First-principles data

crystal & symmetry & case & theory & result \\
\hline
RuNiCu3 & I4mm, no. 107 & (110) biaxial strain, ε∥ = -2.4%, ε⊥ = 0 & DFT-r2SCAN & DOS within ~0.2 eV of EF 0.890 states/eV per atom; ΔE vs. the undeformed cell 20.10 meV/atom; average of the two in-plane principal stresses (tension taken as positive) -11.74 GPa \\
NiAsSe3 & C2/m, no. 12 & (001) plane strained biaxially by -3.6% & PBE+D2 & DOS within ~0.2 eV of EF 0.619 states/eV per atom \\
CoVO4 & Cmmm, no. 65 & - & LAK & DOS within ~0.2 eV of EF 0.298 states/eV per atom \\
CSi7 & R3 & - & r2SCAN+rVV10 & DOS within ~0.2 eV of EF 0.095 states/eV per atom \\
Pt3PdGe2Si2 & Pm & +1.5% biaxial strain in the (010) plane & revPBE & DOS within ~0.2 eV of EF 0.273 states/eV per atom \\
Re2SSe3 & P3m1 & - & DFT (LDA) & DOS within ~0.2 eV of EF 0.716 states/eV per atom \\
Cd4S2SeTe & Pmmm, no. 47 & - & PBEsol+SOC & DOS within ~0.2 eV of EF 0.171 states/eV per atom \\
V3S4Se2 & P-3m1 & +1.5% uniaxial strain along [11-20] & LDA (VWN) & DOS within ~0.2 eV of EF 0.779 states/eV per atom; largest local magnetic moment (spin contribution) 0.000 μB \\
Cr2FeRuN & P4/mmm & +2% biaxial strain in the (110) plane & optB88-vdW & DOS within ~0.2 eV of EF 1.269 states/eV per atom \\
AgCuAl & P3m1, no. 156 & - & MS2 & DOS within ~0.2 eV of EF 0.304 states/eV per atom; mean magnitude of the group velocity on the Fermi surface 9.294 10⁵ m/s \\
WAl & C2/m, no. 12 & with the lattice vectors of TiAl & DFT-PBEsol & DOS within ~0.2 eV of EF 0.678 states/eV per atom \\
Ru2IrNi & P2/m, no. 10 & under 20 GPa & DFT (LDA) & DOS within ~0.2 eV of EF 1.091 states/eV per atom; mean magnitude of the group velocity on the Fermi surface 4.264 10⁵ m/s \\